HSE06-D3(BJ)//r²SCAN+rVV10 predicts that the reaction Al* + F* + CF3COOH(g) → Al(CF3COO)* + HF(g) at the added Al atom (originally bonded to 5 F) on α-AlF3(01-12) with one extra AlF3 formula unit (1.92 nm² surface cell) (remark: not checked against measurements; a state may be metastable) has a ΔE of ligand uptake of -0.16 eV.